{"compound": "YPb3 intermetallic", "space_group": "Pm-3m, No. 221", "method": "DFT (PBEsol)", "remark": "doubtful", "density of states within about 0.2 eV of the Fermi energy [states/eV per atom]": 0.538, "mean magnitude of the group velocity on the Fermi surface [10⁵ m/s]": 6.070}
{"compound": "MnNi intermetallic", "space_group": "R-3m, No. 166", "method": "DFT (PBEsol)", "remark": "doubtful", "mass per unit volume [g/cc]": 9.108, "mean nearest-neighbour (NN) spacing [angstrom]": 2.428, "a [angstrom]": 2.428, "cell length c [angstrom]": 12.18, "mean Mn-site bond distance (CN = 12) [angstrom]": 2.447}
{"compound": "Sr2TiSnO6 (strontium titanium tin oxide)", "space_group": "I4/m, No. 87", "system": "under an applied pressure of 6 GPa", "method": "hybrid DFT (HSE06)", "calculated minimum direct band gap [eV]": 5.061}
{"compound": "MgMn5S3Se3", "space_group": "P3m1, No. 156", "system": "under biaxial strain of -3% in the (10-10) plane", "method": "DFT (PBE)", "volume per atom [Å^3/atom]": 23.7}